crystal; symmetry; case; theory; remark; result
rhodium aluminide; #221; slip by [001] on (110), εzz = +3% (z ∥ plane normal), enthalpy at the corresponding fixed σzz; PBEsol on r2SCAN geometries; not checked against measurements; unstable SFE with out-of-plane relaxation only 1195 mJ/m²
indium nitride; #186; slip by 1/3[1-100] on (0001), glide set, biaxially compressed by 2% parallel to the slip plane; HSE06 on r2SCAN geometries; not checked against measurements; "unstable SFE with out-of-plane relaxation only 1577 mJ/m²; GSFE at full slip (normal relaxation only) 80.4 mJ/m²"
indium phosphide; #216; slip by 1/6[11-2] on (111), slip between the narrowly spaced planes (glide set), 10×10²⁰ valence-band holes per cubic centimetre; LDA on r2SCAN geometries; not checked against measurements; "unstable SFE with out-of-plane relaxation only 992 mJ/m²; GSFE at full slip (normal relaxation only) 21.4 mJ/m²"
lead selenide; #225; slip by 1/2[110] on (001), glide plane in the 3.09 Å interlayer gap; LDA on r2SCAN geometries; not checked against measurements; unstable SFE with out-of-plane relaxation only 330 mJ/m²
gallium arsenide; #216; slip by 1/2[1-10] on (110); HSE06 on r2SCAN geometries; not checked against measurements; γus (normal and lateral relaxation) 1307 mJ/m²
Ti; P63/mmc; slip by 1/3[-12-10] on (10-10), under 3% tensile strain along the plane's normal, counting the work against that constant stress; RPBE on r2SCAN geometries; "not checked against measurements; the true top may lie between two points"; unstable SFE with out-of-plane relaxation only 197 mJ/m²
zirconium; #194; slip by 1/3[-12-10] on (10-10), biaxially stretched by 2% in the plane; PBEsol on r2SCAN geometries; not checked against measurements; unstable SFE with out-of-plane relaxation only 288 mJ/m²
silicon; #227; slip by 1/2[1-10] on (111), on the shuffle plane, slip plane stretched equibiaxially by 2%; LDA on r2SCAN geometries; not checked against measurements; γus (normal and lateral relaxation) 1507 mJ/m²
aluminum nitride; #186; slip by 1/3[2-1-10] on (0001), on the shuffle plane; r2SCAN; not checked against measurements; "γus (normal and lateral relaxation) 2752 mJ/m²; position of the unstable stacking fault as a fraction of the slip vector (normal and lateral relaxation) 0.5"
hafnium disilicide; #63; slip by [100] on (010), glide-plane interlayer distance 1.55 Å, c the shortest and b the longest cell axis; r2SCAN; not checked against measurements; "unstable SFE with out-of-plane relaxation only 1918 mJ/m²; u_max/u_slip on the γ-line, with relaxation only perpendicular to the slip plane 0.5; τ_max (relaxed only along the normal) 21.52 GPa"
hafnium; #194; slip by 1/3[1-100] on (0001); LDA on r2SCAN geometries; not checked against measurements; "unstable SFE with out-of-plane relaxation only 416 mJ/m²; GSFE at full slip (normal relaxation only) 336 mJ/m²"
cobalt disilicide; #225; slip by 1/2[1-10] on (111), interplanar spacing at the slip plane 1.49 Å, 2% biaxial compressive strain in the slip plane; r2SCAN; not checked against measurements; "γus (normal and lateral relaxation) 1832 mJ/m²; position of the unstable stacking fault as a fraction of the slip vector (normal and lateral relaxation) 0.5"
FeAl; Pm-3m; slip by 1/2[11-1] on (112); r2SCAN; not checked against measurements; "unstable SFE with out-of-plane relaxation only 1195 mJ/m²; u_max/u_slip on the γ-line, with relaxation only perpendicular to the slip plane 0.5; τ_max (relaxed only along the normal) 17.14 GPa; GSFE at full slip (normal relaxation only) 449 mJ/m²"
boron arsenide; #216; slip by 1/2[1-10] on (111), shuffle set, free-hole concentration of 10×10²⁰ cm⁻³; LDA on r2SCAN geometries; not checked against measurements; γus (normal and lateral relaxation) 2781 mJ/m²
cadmium telluride; #216; slip by 1/6[11-2] on (111), glide set, 3% compressive strain normal to the slip plane, including the work done against the constant normal stress; LDA on r2SCAN geometries; not checked against measurements; "unstable SFE with out-of-plane relaxation only 684 mJ/m²; GSFE at full slip (normal relaxation only) 20.0 mJ/m²"
aluminum phosphide; #216; slip by 1/6[11-2] on (111), glide set, on the plane adjacent to a pre-existing intrinsic stacking fault, as in twinning; r2SCAN; not checked against measurements; "unstable stacking fault energy γ_usf relative to the perfect crystal, relaxed only along the fault normal 1483 mJ/m²; u_max/u_slip on the γ-line, with relaxation only perpendicular to the slip plane 0.5; τ_max (relaxed only along the normal) 21.32 GPa; γ at the end point of the slip curve, zero at the perfect crystal, atoms relaxed only perpendicular to the slip plane 18.7 mJ/m²"
titanium disilicide; #180; slip by 1/3[2-1-10] on (01-10), glide plane in the 0.66 Å interlayer gap; r2SCAN; not checked against measurements; "unstable SFE with out-of-plane relaxation only 2146 mJ/m²; u_max/u_slip on the γ-line, with relaxation only perpendicular to the slip plane 0.31; τ_max (relaxed only along the normal) 28.32 GPa"
gallium antimonide; #216; slip by 1/6[11-2] on (111), glide set, εzz = +3% with z normal to the slip plane, energies as enthalpies at the resulting constant σzz; LDA on r2SCAN geometries; not checked against measurements; "unstable SFE with out-of-plane relaxation only 985 mJ/m²; GSFE at full slip (normal relaxation only) 48.0 mJ/m²"
tungsten; #229; slip by 1/2[1-11] on (110), biaxially stretched by 2% in the plane; LDA on r2SCAN geometries; not checked against measurements; unstable SFE with out-of-plane relaxation only 1836 mJ/m²
cadmium sulfide; #216; slip by 1/6[11-2] on (111), glide-type plane, not shuffle; HSE06 on r2SCAN geometries; not checked against measurements; "unstable SFE with out-of-plane relaxation only 591 mJ/m²; GSFE at full slip (normal relaxation only) -9.4 mJ/m²"
ZrSi2; Cmcm; slip by [100] on (001), between atomic planes 1.83 Å apart, axes c < a < b; LDA on r2SCAN geometries; not checked against measurements; γus (normal and lateral relaxation) 1427 mJ/m²
silicon carbide; #216; slip by 1/6[11-2] on (111), slip between the narrowly spaced planes (glide set), 10×10²⁰ valence-band holes per cubic centimetre; HSE06 on r2SCAN geometries; not checked against measurements; "unstable SFE with out-of-plane relaxation only 2509 mJ/m²; GSFE at full slip (normal relaxation only) -3.1 mJ/m²"
gallium oxide; #12; slip by [010] on (100), slip between neighbouring atomic layers 1.82 Å apart, cell setting with b < c < a; r2SCAN; not checked against measurements; "γus (normal and lateral relaxation) 1249 mJ/m²; position of the unstable stacking fault as a fraction of the slip vector (normal and lateral relaxation) 0.5"
Os; P63/mmc; slip by 1/3[1-100] on (0001), under 2% tensile biaxial strain in the plane; LDA on r2SCAN geometries; not checked against measurements; "unstable SFE with out-of-plane relaxation only 1421 mJ/m²; GSFE at full slip (normal relaxation only) 894 mJ/m²"